First-principles data

Task: estimate the PBEsol (partly with r2SCAN force constants) + T-matrix and Boltzmann transport result for Hf at the C position in 4H-SiC (P63mc) (4H structure, 1×10²⁰ neutral defects per cm³, hafnium relaxed away from the hexagonal carbon site, resembling an interstitial-vacancy complex) (remark: the same calculation in r2SCAN missed its lab check; from a small supercell, whose images affect the defect strongly; rough, as it relaxed to another structure than r2SCAN's; that move may be an artifact of one k-point; rough, as its distortion may be an artifact of one k-point).
Answer: average defect scattering rate of 2 THz phonons from mass contrast alone 4.8 ns⁻¹, average defect scattering rate of 3 THz phonons from mass contrast alone 64 ns⁻¹, average defect scattering rate of 4 THz phonons from mass contrast alone 730 ns⁻¹, average defect scattering rate of 6 THz phonons from mass contrast alone 110 ns⁻¹, average defect scattering rate of 8 THz phonons from mass contrast alone 62 ns⁻¹ and average defect scattering rate of 12 THz phonons from mass contrast alone 88 ns⁻¹

Task: estimate the r2SCAN + T-matrix and Boltzmann transport result for Pt at the Ge position in zinc-blende Ge0.5Si0.5 (ordered cell, neutral defect density 1e20 cm⁻³) (remark: this method missed its lab check; rough, as its electronic state depends on the k-points; the real, disordered material conducts heat much less well; rough, as an atom is too loosely held to be harmonic).
Answer: average defect scattering rate of 0.5 THz phonons from mass contrast alone 0.029 ns⁻¹, average defect scattering rate of 1 THz phonons from mass contrast alone 0.62 ns⁻¹, average defect scattering rate of 1.5 THz phonons from mass contrast alone 5.9 ns⁻¹, average defect scattering rate of 2 THz phonons from mass contrast alone 78 ns⁻¹, average defect scattering rate of 3 THz phonons from mass contrast alone 56 ns⁻¹ and average defect scattering rate of 4 THz phonons from mass contrast alone 38 ns⁻¹

Task: estimate the PBEsol (partly with r2SCAN force constants) + T-matrix and Boltzmann transport result for Bi on Al's site in wurtzite AlN (P63mc) (neutral, 1e20 defects/cm³) (remark: the same calculation in r2SCAN missed its lab check).
Answer: average defect scattering rate of 2 THz phonons from mass contrast alone 14 ns⁻¹, average defect scattering rate of 3 THz phonons from mass contrast alone 390 ns⁻¹, average defect scattering rate of 4 THz phonons from mass contrast alone 320 ns⁻¹, average defect scattering rate of 6 THz phonons from mass contrast alone 67 ns⁻¹, average defect scattering rate of 8 THz phonons from mass contrast alone 65 ns⁻¹ and average defect scattering rate of 12 THz phonons from mass contrast alone 74 ns⁻¹

Task: estimate the HSE06 (partly with r2SCAN force constants) + T-matrix and Boltzmann transport result for H at the O position in alpha-Ga2O3 (1×10²⁰ cm⁻³ of defects in the +1 charge state, neglecting phonon-carrier scattering) (remark: the same calculation in r2SCAN missed its lab check on dopants that give free carriers).
Answer: average defect scattering rate of 1.5 THz phonons from mass contrast alone 0.0097 ns⁻¹, average defect scattering rate of 2 THz phonons from mass contrast alone 0.028 ns⁻¹, average defect scattering rate of 3 THz phonons from mass contrast alone 0.12 ns⁻¹, average defect scattering rate of 4 THz phonons from mass contrast alone 0.25 ns⁻¹, average defect scattering rate of 6 THz phonons from mass contrast alone 0.19 ns⁻¹ and average defect scattering rate of 8 THz phonons from mass contrast alone 1.4 ns⁻¹

Task: estimate the PBEsol (partly with r2SCAN force constants) + T-matrix and Boltzmann transport result for S on O's site in wurtzite ZnO (P63mc) (neutral, 1e20 defects/cm³) (remark: the same calculation in r2SCAN missed its lab check).
Answer: average defect scattering rate of 1.5 THz phonons from mass contrast alone 0.055 ns⁻¹, average defect scattering rate of 2 THz phonons from mass contrast alone 0.19 ns⁻¹, average defect scattering rate of 3 THz phonons from mass contrast alone 1.3 ns⁻¹ and average defect scattering rate of 4 THz phonons from mass contrast alone 0.88 ns⁻¹

Task: estimate the HSE06 (partly with r2SCAN force constants) + T-matrix and Boltzmann transport result for W on Hf's site in monoclinic HfO2 (P21/c) (charge +2, no free-carrier scattering, 1e20 defects/cm³) (remark: the same calculation in r2SCAN missed its lab check on dopants that give free carriers; the change in the bonds probably reaches beyond the atoms calculated; the host's anharmonic force constants fit less well than usual).
Answer: average defect scattering rate of 1.5 THz phonons from mass contrast alone 0.0012 ns⁻¹, average defect scattering rate of 2 THz phonons from mass contrast alone 0.0047 ns⁻¹, average defect scattering rate of 3 THz phonons from mass contrast alone 0.044 ns⁻¹, average defect scattering rate of 4 THz phonons from mass contrast alone 0.13 ns⁻¹, average defect scattering rate of 6 THz phonons from mass contrast alone 0.16 ns⁻¹ and average defect scattering rate of 8 THz phonons from mass contrast alone 0.061 ns⁻¹

Task: estimate the r2SCAN + T-matrix and Boltzmann transport result for Cr on In's site in ZnInGaO4 (R3m) (ordered model, neutral, 3 unpaired electrons, 1e20 defects/cm³) (remark: this method missed its lab check; leaves out scattering by the defect's spin or reorientation; the real, disordered material conducts heat much less well).
Answer: average defect scattering rate of 0.5 THz phonons from mass contrast alone 0.0045 ns⁻¹, average defect scattering rate of 1 THz phonons from mass contrast alone 0.067 ns⁻¹, average defect scattering rate of 1.5 THz phonons from mass contrast alone 0.35 ns⁻¹, average defect scattering rate of 2 THz phonons from mass contrast alone 0.84 ns⁻¹, average defect scattering rate of 3 THz phonons from mass contrast alone 11 ns⁻¹ and average defect scattering rate of 4 THz phonons from mass contrast alone 16 ns⁻¹

Q: What does PBEsol (partly with r2SCAN force constants) + T-matrix and Boltzmann transport give for Zn on Ga's site in zinc-blende GaAs (F-43m) (charge -1, no free-carrier scattering, 1e20 defects/cm³) (remark: the same calculation in r2SCAN missed its lab check on dopants that give free carriers; the change in the bonds probably reaches beyond the atoms calculated)?
A: The average defect scattering rate of 0.5 THz phonons from mass contrast alone is 5.3e-05 ns⁻¹, the average defect scattering rate of 1 THz phonons from mass contrast alone is 0.0011 ns⁻¹, the average defect scattering rate of 1.5 THz phonons from mass contrast alone is 0.011 ns⁻¹, the average defect scattering rate of 2 THz phonons from mass contrast alone is 0.092 ns⁻¹, the average defect scattering rate of 3 THz phonons from mass contrast alone is 0.20 ns⁻¹ and the average defect scattering rate of 4 THz phonons from mass contrast alone is 0.033 ns⁻¹.